[GGA-PBEsol] Ba2AuCuAs2 (P-6m2, hexagonal): DOS within ~0.2 eV of EF = 0.132 states/eV per atom, VRH shear modulus G = 33.07 GPa, Hill-averaged Young's modulus = 83.63 GPa, second-order elastic constant C11 = 118.2 GPa, second-order elastic constant C12 = 42.72 GPa, second-order elastic constant C13 = 36.81 GPa